1. RhCl(CO)2* + Si* -> Rh(CO)2* + SiCl* on Rh (211): harmonic transition-state theory on r2SCAN+rVV10//rev-vdW-DF2 (remark: the same calculation in rev-vdW-DF2 missed its lab check on barriers; the barrier may be too low, as DFT didn't follow the whole path; a much lower path may exist; the slab's lower magnetic state isn't used) log10 of the site-normalized forward rate constant in s⁻¹ at unit coverages, 200 °C -6.2, log10 of the site-normalized forward rate constant in s⁻¹ at unit coverages, 300 °C -2.9, log10 of the site-normalized forward rate constant in s⁻¹ at unit coverages, 400 °C -0.7, log10 of the reverse rate constant in s⁻¹ at 300 °C, per site at unit coverages -3.9
2. bond scission of adsorbed PH2 that gives PH* and H* on iridium (111): harmonic transition-state theory on rev-vdW-DF2 (remark: this method missed its lab check on barriers) log10 kf(200 °C) in s⁻¹ 10.8, log10 kf(300 °C) in s⁻¹ 11.2, log10 kf(400 °C) in s⁻¹ 11.4, log10 of the reverse rate constant in s⁻¹ at 300 °C, per site at unit coverages 5.2
3. bond scission of adsorbed CHCHCHCHCCC that gives CCHCHCHCCC* and H* on molybdenum (110): harmonic transition-state theory on r2SCAN+rVV10//rev-vdW-DF2 (remark: the same calculation in rev-vdW-DF2 missed its lab check on barriers) log10 kf(200 °C) in s⁻¹ 9.7, log10 kf(300 °C) in s⁻¹ 10.3, log10 kf(400 °C) in s⁻¹ 10.8, log10 of the reverse rate constant in s⁻¹ at 300 °C, per site at unit coverages 4.9
4. the reaction CH3CO* → CH3C* + O* on Co/Si-terminated CoSi2(110): harmonic transition-state theory on RPBE//rev-vdW-DF2 log10 kf(200 °C) in s⁻¹ 5.6, log10 kf(300 °C) in s⁻¹ 6.8, log10 kf(400 °C) in s⁻¹ 7.7, log10 of the reverse rate constant in s⁻¹ at 300 °C, per site at unit coverages -3.2
5. *Al(CH2CHCH2)I2 → *Al(CH2CHCH2)I + *I on the Al/Ni-terminated NiAl(110) facet: harmonic transition-state theory on r2SCAN+rVV10//rev-vdW-DF2 (remark: the same calculation in rev-vdW-DF2 missed its lab check on barriers; a bond is so stretched that an adsorbate may be little more than its pieces) log10 kf(200 °C) in s⁻¹ 9.8, log10 kf(300 °C) in s⁻¹ 10.2, log10 kf(400 °C) in s⁻¹ 10.5
6. bond scission of adsorbed BOH that gives OH* and B* on ruthenium (0001): harmonic transition-state theory on optB88-vdW//rev-vdW-DF2 (remark: the same calculation in rev-vdW-DF2 missed its lab check on barriers) log10 kf(200 °C) in s⁻¹ -8.1, log10 kf(300 °C) in s⁻¹ -4.6, log10 kf(400 °C) in s⁻¹ -2.2, log10 of the reverse rate constant in s⁻¹ at 300 °C, per site at unit coverages 5.6
7. CH3CH(CH2)NCHCHNCH(CH3)CH3* ⟶ CH3CH(CH3)NCHCHNC(CH2)CH3* + H* at the Ni-terminated (100) facet of δ-phase Ni2Si (lattice constants b < a < c): harmonic transition-state theory on optB88-vdW//rev-vdW-DF2 (remark: the same calculation in rev-vdW-DF2 missed its lab check on barriers) log10 kf(200 °C) in s⁻¹ 4.6, log10 kf(300 °C) in s⁻¹ 6.0, log10 kf(400 °C) in s⁻¹ 6.9, log10 of the reverse rate constant in s⁻¹ at 300 °C, per site at unit coverages 3.3
8. reaction Al(N(CH3)2)2(EtCp)* → Al(N(CH3)2)2* + (EtCp)* on Al/Co-terminated CoAl(110): harmonic transition-state theory on r2SCAN+rVV10//rev-vdW-DF2 (remark: the same calculation in rev-vdW-DF2 missed its lab check on barriers; the energy of spin polarization is rev-vdW-DF2's; the slab's lower magnetic state isn't used) log10 kf(200 °C) in s⁻¹ 8.3, log10 kf(300 °C) in s⁻¹ 9.3, log10 kf(400 °C) in s⁻¹ 9.9, log10 of the reverse rate constant in s⁻¹ at 300 °C, per site at unit coverages 8.7, reactive sticking coefficient at 300 °C (log10) 0.0
9. CH3N(CH3)CHC(CH2)O* + O* -> CH3N(CH2)CHC(CH2)O* + OH* on Cu (111): harmonic transition-state theory on r2SCAN+rVV10//rev-vdW-DF2 (remark: the same calculation in rev-vdW-DF2 missed its lab check on barriers) log10 of the site-normalized forward rate constant in s⁻¹ at unit coverages, 200 °C 7.5, log10 of the site-normalized forward rate constant in s⁻¹ at unit coverages, 300 °C 8.5, log10 of the site-normalized forward rate constant in s⁻¹ at unit coverages, 400 °C 9.3, log10 of the reverse rate constant in s⁻¹ at 300 °C, per site at unit coverages 6.8
10. NH3(ad) + Br(ad) → NH2(ad) + HBr(ad) on TiSi2(021) (C49 phase, Si termination, a < c < b): harmonic transition-state theory on optB88-vdW//rev-vdW-DF2 (remark: the same calculation in rev-vdW-DF2 missed its lab check on barriers) log10 of the site-normalized forward rate constant in s⁻¹ at unit coverages, 200 °C 3.1, log10 of the site-normalized forward rate constant in s⁻¹ at unit coverages, 300 °C 4.8, log10 of the site-normalized forward rate constant in s⁻¹ at unit coverages, 400 °C 6.1, log10 of the reverse rate constant in s⁻¹ at 300 °C, per site at unit coverages 8.9
11. bond scission of adsorbed AlH(CH3)2F that gives AlH(CH3)F* and CH3* on the Al-terminated (100) surface of RuAl: harmonic transition-state theory on optB88-vdW//rev-vdW-DF2 (remark: the same calculation in rev-vdW-DF2 missed its lab check on barriers; an earlier saddle may be higher) log10 kf(200 °C) in s⁻¹ 6.7, log10 kf(300 °C) in s⁻¹ 7.7, log10 kf(400 °C) in s⁻¹ 8.4, log10 of the reverse rate constant in s⁻¹ at 300 °C, per site at unit coverages 6.2
12. the reaction CH2OH* → CHOH* + H* on Si-terminated tetragonal MoSi2(112): harmonic transition-state theory on r2SCAN+rVV10//rev-vdW-DF2 (remark: the same calculation in rev-vdW-DF2 missed its lab check on barriers; the barrier may be too low, as DFT didn't follow the whole path) log10 kf(200 °C) in s⁻¹ -1.5, log10 kf(300 °C) in s⁻¹ 0.9, log10 kf(400 °C) in s⁻¹ 2.7
13. surface step H2O* + I* ⟶ HI* + OH* on NbSi2(10-12) terminated by Si: harmonic transition-state theory on optB88-vdW//rev-vdW-DF2 (remark: the same calculation in rev-vdW-DF2 missed its lab check on barriers) log10 of the site-normalized forward rate constant in s⁻¹ at unit coverages, 200 °C 5.6, log10 of the site-normalized forward rate constant in s⁻¹ at unit coverages, 300 °C 6.6, log10 of the site-normalized forward rate constant in s⁻¹ at unit coverages, 400 °C 7.4, log10 of the reverse rate constant in s⁻¹ at 300 °C, per site at unit coverages 10.7
14. reaction N2* → 2 N* on Al-terminated γ-TiAl(110): harmonic transition-state theory on rev-vdW-DF2 (remark: this method missed its lab check on barriers) log10 kf(200 °C) in s⁻¹ 9.7, log10 kf(300 °C) in s⁻¹ 10.3, log10 kf(400 °C) in s⁻¹ 10.7, log10 of the reverse rate constant in s⁻¹ at 300 °C, per site at unit coverages -15.7, reactive sticking coefficient at 300 °C (log10) 0.0
15. bond scission of adsorbed COOH that gives CO2* and H* on tungsten (110): harmonic transition-state theory on RPBE//rev-vdW-DF2 log10 kf(200 °C) in s⁻¹ 5.5, log10 kf(300 °C) in s⁻¹ 6.7, log10 kf(400 °C) in s⁻¹ 7.6, log10 of the reverse rate constant in s⁻¹ at 300 °C, per site at unit coverages -0.2
16. reaction Ti(N(CH3)2)2(Cp)* → Ti(N(CH3)2)(Cp)* + N(CH3)2* on Si-terminated TiSi(210) (axes b < c < a): harmonic transition-state theory on r2SCAN+rVV10//rev-vdW-DF2 (remark: the same calculation in rev-vdW-DF2 missed its lab check on barriers) log10 kf(200 °C) in s⁻¹ 9.6, log10 kf(300 °C) in s⁻¹ 10.3, log10 kf(400 °C) in s⁻¹ 10.9, log10 of the reverse rate constant in s⁻¹ at 300 °C, per site at unit coverages 8.3
17. reaction Cu(hfac)(vtms)* → Cu(vtms)* + hfac* on Al-terminated θ-CuAl2(001), hfac: hexafluoroacetylacetonate, vtms: vinyltrimethylsilane, SiC5H12: harmonic transition-state theory on RPBE//rev-vdW-DF2 (remark: the barrier may be too low, as DFT didn't follow the whole path; it probably has a faster way to split) log10 kf(200 °C) in s⁻¹ 11.9, log10 kf(300 °C) in s⁻¹ 12.0, log10 kf(400 °C) in s⁻¹ 12.1, reactive sticking coefficient at 300 °C (log10) 0.0